Computed values

Calculations on CoAl [No. 194] (spin-paired calculation) with DFT-PBEsol yield an a of 2.673 Å, a length of lattice vector c of 7.697 Å, a volumetric mass density of 5.991 g/cm^3 and a mean nearest-neighbour (NN) spacing of 2.467 Å. Experimentally, CoAl (B2, Pm-3m) has a density of 6.14 g/cm³ (from lattice parameters).

Calculations on Ti [Im-3m] with DFT-PBE yield an a of 3.250 Å, a volumetric mass density of 4.632 g/cm^3, a mean nearest-neighbour (NN) spacing of 2.814 Å, a d_min(Ti–first shell) of 2.814 Å and a distance from titanium to the furthest atom in its first coordination sphere of 2.814 Å. In the lab, it shows a = 3.306 Å (β, bcc, high-temperature phase, above 880 °C) and a density of 4.35 g/cm³ (β (bcc)).

Calculations on Pt10HgPbSi2 [No. 47] (biaxially strained by -1.5% in the (100) plane) with DFT-PBEsol yield an a of 4.033 Å, a unit-cell edge length b of 7.053 Å, a length of lattice vector c of 7.791 Å, a volumetric mass density of 18.09 g/cm^3, a mean nearest-neighbour (NN) spacing of 2.536 Å and a d_min(Pt–first shell) of 2.406 Å.

With DFT (r2SCAN), we obtain for Hf3VO8 [P-4m2] (at 6 GPa) an a of 3.485 Å, a length of lattice vector c of 10.12 Å, a volumetric mass density of 9.655 g/cm^3, a mean nearest-neighbour (NN) spacing of 2.011 Å and an avg. NN distance at the V site (4 neighbors) of 1.970 Å.

Calculations on Mg2CuO3 [Immm] (-0.8% uniaxial strain along [010]) with DFT-PBE yield an a of 3.027 Å, a unit-cell edge length b of 4.209 Å, a length of lattice vector c of 9.054 Å, a volumetric mass density of 4.612 g/cm^3, a mean nearest-neighbour (NN) spacing of 2.105 Å and a d_min(Mg–first shell) of 2.105 Å.

Calculations on MnFe2Pt [Pmm2] (-3% uniaxial strain along [010]) with DFT-PBE yield an a of 3.240 Å, a unit-cell edge length b of 4.040 Å, a length of lattice vector c of 8.168 Å, a volumetric mass density of 11.24 g/cm^3, a mean nearest-neighbour (NN) spacing of 2.574 Å and a d_min(Fe–first shell) of 2.540 Å.

With DFT-PBEsol, we obtain for Cs2Cu2Cl3Br3 [No. 8] an a of 12.56 Å, a unit-cell edge length b of 7.175 Å, a length of lattice vector c of 6.190 Å, a volumetric mass density of 4.400 g/cm^3, a mean nearest-neighbour (NN) spacing of 2.606 Å and a β (conventional cell) of 91.84 deg.

With DFT-PBEsol, we obtain for GaAlO3 [R32] (+1% biaxial strain in the (0001) plane) an a of 4.943 Å, a length of lattice vector c of 13.15 Å, a volumetric mass density of 5.183 g/cm^3, a mean nearest-neighbour (NN) spacing of 1.908 Å, a d_min(Al–first shell) of 1.884 Å and a distance from aluminum to the furthest atom in its first coordination sphere of 1.989 Å.